| crystal | space group | case | method | calculated band-gap energy [eV] |
|---|---|---|---|---|
| Sn3CdO4 | Pmm2, no. 25 | under 1.5 GPa | LDA | 0.00 |
| AgCuAu2Sn2 | Cmcm | +1.2% biaxial strain in the (001) plane | PBE | 0.00 |